First-principles data

According to r2SCAN meta-GGA, monoclinic MgZnSi<sub>2</sub>O<sub>6</sub> (C2/c, monoclinic) has a conduction-band effective mass of 0.47 m_0. At the rSCAN level, monoclinic GeZnO<sub>2</sub> (P2<sub>1</sub>/m, monoclinic) shows a conduction-band effective mass of 0.57 m_0. According to r2SCAN+rVV10, PbZnSSe (P3m1) has a conduction-band effective mass of 0.32 m_0. At the r2SCAN meta-GGA level, palmierite-type Sr<sub>3</sub>V<sub>2</sub>O<sub>8</sub> (+2.4% uniaxial strain parallel to [0001]) shows a conduction-band effective mass of 2.21 m_0. At the SCAN level, Cs2Pd2PtS4 (Fmmm) (remark: doubtful) shows a conduction-band effective mass of 1.41 m_0. According to GGA-PBEsol, rhombohedral indium gallium nitride (InGa<sub>5</sub>N<sub>6</sub>) (R3, rhombohedral) has a conduction-band effective mass of 0.12 m_0. At the GGA-PBEsol level, ZnAl<sub>2</sub>O<sub>4</sub> spinel (Fd-3m, cubic) shows a conduction-band effective mass of 0.34 m_0. According to GGA-PBEsol, cubic hafnium platinum silicide (HfPtSi) (F-43m, cubic) has a conduction-band effective mass of 1.05 m_0.